Computed values

[r2SCAN meta-GGA] cubic HfC (Fm-3m, no. 225), vacancy-mediated migration of Ti, replacing hafnium, with a hafnium-site vacancy as its partner (remark: not checked against measurements): impurity–vacancy binding energy (positive if attractive) = 0.61 eV
[rev-vdW-DF2] splitting of Mo(CH₂CHCHCH₂)₃* into co-products Mo(CH₂CHCHCH₂)₂* and CH₂CHCHCH₂* on the (110) face of molybdenum (remark: this method missed its lab check; the barrier may be far too high, as the path may not begin at the reactant's lowest pose; no saddle, as the path falls straight to the products): maximum energy along the proposed reaction path, relative to the adsorbed reactant = 1.33 eV
[RPBE//rev-vdW-DF2] the reaction SiH2Cl2* → SiHCl2* + H* on Si-terminated Mo3Si(110) precovered with 17.7 Mo per nm², 1.35 nm² cell (remark: not checked against measurements; an adsorbed state may be short-lived; it may split as it lands): Δ_rE for separately adsorbed species = -2.57 eV
[r2SCAN meta-GGA] Ta segregated at the Σ5 (310)[001] symmetric tilt grain boundary in bcc W, A = 0.79 nm² per solute (remark: this method missed its lab check): minimum segregation energy over all sites, relative to a substitutional site in bulk W (negative if bound) = -0.12 eV